Q: What does RPBE//rev-vdW-DF2 give for the reaction PF3* → PF2* + F* on Si-terminated tetragonal MoSi2(112) (remark: the reactant is unbound in this method, so this means little)?
A: The activation barrier from the adsorbed reactant is 0.04 eV.

Task: estimate the HSE06 + transition-state theory with a kT/h prefactor result for V_O near the a-ZrO2/a-SiO2 interface (2.7 Å into the amorphous ZrO2 from interface 1, total charge +1, reaction: H in the O vacancy → the vacancy + H on a nearby anion) (remark: one path at one site in one model; the products have a lower arrangement; not checked against measurements).
Answer: log10 of the zero-point-corrected reverse rate per second (at 125 °C) 9.3 and log10 of the zero-point-corrected reverse rate per second (at 400 °C) 11.0

Task: estimate the r²SCAN+rVV10 result for NMe3 adsorbed on 4H-SiC(0001), with one OH on each top Si atom (molecular adsorption, coverage 1.02 nm⁻²) (remark: an idealized termination).
Answer: shortest hydrogen bond (O-H···N, from the surface's H to the acceptor) 1.68 Å and largest change in C-N bond length on adsorption 0.010 Å

Task: estimate the a collision-limit estimate on ωB97M-V//PBE0-D3(BJ) result for the gas-phase reaction Li(OMe) → Li + OMe (remark: not checked against measurements).
Answer: log10 of an upper bound on the high-pressure rate constant in s⁻¹ (200 °C) -24.6, log10 of an upper bound on the high-pressure rate constant in s⁻¹ (300 °C) -17.5 and log10 of an upper bound on the high-pressure rate constant in s⁻¹ (400 °C) -12.4

Task: estimate the r²SCAN+rVV10 result for the etch step (*Ge)2(*GeCl)SiCl → the surface without it + SiCl2(g) (SiCl2 leaving, with its neighbour's Cl) on Cl-terminated Si0.5Ge0.5(100)-(2×1) with one Cl per dimer atom (at the Si that starts bonded to Cl at 2.04, Ge at 2.38, Ge at 2.39 and Ge at 2.46 Å, whose 2.39 Å bond breaks, whose 2.38 Å bond breaks, whose 2.46 Å bond breaks, 1.22 nm² cell) (remark: for the first to leave a perfect terrace; its k-points omit Γ, so the gap may be too wide; one random arrangement of the alloy).
Answer: highest occupied level of the slab (after the step, with any gaseous product gone, relative to vacuum) -6.25 eV and lowest unoccupied level of the slab (after the step, with any gaseous product gone, relative to vacuum) -5.60 eV

Task: estimate the ωB97M-V/SMD//B3LYP-D4 result for H3O⁺-mediated In–As bond hydrolysis in In(OH)2(H2O)–AsH2 (InAs cluster model) in aqueous solution (hydrolytic pathway, 1 M etchant, 3 added explicit waters) (remark: this method missed its lab check; includes the metal's uptake of water; the metal may hold too few waters).
Answer: electronic energy of the reactant complex relative to the separated reactants -126.5 kJ/mol, electronic energy of the first transition state relative to the separated reactants (3 H transfers) -2.8 kJ/mol, electronic energy of the intermediate relative to the separated reactants (with the bond whole and no new group other than water on the metal) -61.4 kJ/mol, electronic energy of the second transition state relative to the separated reactants (In-As breaks) -43.6 kJ/mol and electronic energy of the product complex relative to the separated reactants -54.2 kJ/mol

Task: estimate the rev-vdW-DF2//r²SCAN+rVV10 result for the reaction Mo(CO)6 → Mo(CO)5* + CO at a full inhibitor layer of butylamine (bound by BuNH2 + OH* → C4H10N* + H2O; 3.6 per nm²), less one molecule per cell, on a-Al2O3 (7.2 OH/nm²) (1.11 nm² supercell) (remark: not checked against measurements; an unconfirmed saddle; one patch of a glass that a learned potential made; the slab has a lower form).
Answer: transition-state energy (relative to the separated reactants) 0.61 eV and activation barrier (from the adsorbed state) 1.14 eV

Task: estimate the ωB97M-V//ωB97X-D3(BJ) result for gas-phase elimination of an atomic chlorine anion from BOCl2⁻ to leave BOCl (remark: not checked against measurements).
Answer: dissociation energy at 0 K 1.63 eV

Q: What does rev-vdW-DF2 give for the band of the bend of OH bonded to two Hf (the 3rd highest in wavenumber of 5 such; one mode per cell) at the reacting site before the step O-H* + O-HfCl3* → (O)2HfCl2* + HCl (earlier: HfCl4 binds at O-H and loses Cl as HCl) on hydroxylated m-HfO2(-111) with 2.3 terminal and 2.3 bridging OH groups per nm² (cell area 1.3 nm²) (remark: such values missed their lab check in r2SCAN+rVV10)?
A: The harmonic wavenumber is 763 cm-1.

Q: What does r2SCAN meta-GGA give for near-interface V_O, monoclinic HfO2(001) on amorphous SiO2 (depth 2.5 Å into m-HfO2 measured from interface 1, 4 Hf neighbours) (remark: one site in one model; one charge is only metastable; the same calculation in HSE06 missed its lab check)?
A: The transition level above valence band of monoclinic HfO2 (-1/-2) is 4.69 eV.

Task: estimate the LAK ΔSCF on r²SCAN geometries result for a Ta atom (bonded to 6 O at 1.86 to 2.22 Å; 3.5 Å into the amorphous Ta2O5 from the electrode's outer plane) in a stack of amorphous Ta2O5 between TiN(001) electrodes with 5.2 more O per nm² (remark: atoms' shifts narrowly missed their lab check; one small model of the interface; the shift's zero is unsure by a few tenths of an eV).
Answer: core-level Ta 4f binding-energy shift (relative to the mean line 3 to 5.5 Å from the metal in the amorphous Ta2O5) -0.41 eV

Q: What does harmonic transition-state theory on optB88-vdW//rev-vdW-DF2 give for the elementary step Ni(CH2CHCH2)2* + H* → Ni(CH2CHCH2)* + CH3CHCH2* on Ni(111) (remark: the same calculation in rev-vdW-DF2 missed its lab check on barriers; the saddle is only one stage's, and another may be higher; DFT didn't follow the whole path)?
A: The log10 of the forward rate constant in s⁻¹ (200 °C, per site at unit coverages) is 1.6, the log10 of the forward rate constant in s⁻¹ (300 °C, per site at unit coverages) is 3.7, the log10 of the forward rate constant in s⁻¹ (400 °C, per site at unit coverages) is 5.2 and the log10 of the backward rate constant in s⁻¹ (300 °C, per site at unit coverages) is 2.6.

Q: What does r²SCAN-D4//ωB97X-D3(BJ) give for the gas-phase dissociative electron attachment e⁻ + Hf(iPr)Cl3 → Hf(iPr)Cl2⁻ + Cl (remark: not checked against measurements)?
A: The thermochemical threshold energy at 0 K is 4.66 eV.

Task: estimate the r2SCAN meta-GGA result for an O atom (bonded to 2 In and 1 Ga; 2.72 Å from the defect) at interstitial H (charge -1; as H on metal; nearest metals In at 1.8 Å, Ga at 2.1 Å, Ga at 3.1 Å, Ga at 3.4 Å and Ga at 3.7 Å) in amorphous In-Ga oxide (In:Ga = 1:2) (remark: not checked against measurements; a learned potential made the glass; usually not the lowest form at this charge; without the cell's charged background, about 0.2 eV higher per unit of positive charge; with the core hole its sign may differ).
Answer: initial-state O 1s binding-energy shift (relative to its element's mean in the defect-free film) -0.02 eV and initial-state O 1s binding-energy shift (relative to the same atom without the defect) -0.19 eV

Task: estimate the a collision-limit estimate on ωB97M(2)//PBE0-D3(BJ) result for the gas-phase reaction ZrBr(NMe2)3 → ZrBr(NMe2)2 + NMe2 (remark: not checked against measurements).
Answer: log10 of an upper bound on the high-pressure rate constant in s⁻¹ (200 °C) -22.2, log10 of an upper bound on the high-pressure rate constant in s⁻¹ (300 °C) -14.8 and log10 of an upper bound on the high-pressure rate constant in s⁻¹ (400 °C) -9.6

Task: estimate the a collision-limit estimate on ωB97M-V//PBE0-D3(BJ) result for the gas-phase reaction SnH2Et2 → SnH2Et + Et (remark: not checked against measurements).
Answer: log10 of an upper bound on the high-pressure rate constant in s⁻¹ (200 °C) -9.7, log10 of an upper bound on the high-pressure rate constant in s⁻¹ (300 °C) -4.5 and log10 of an upper bound on the high-pressure rate constant in s⁻¹ (400 °C) -0.8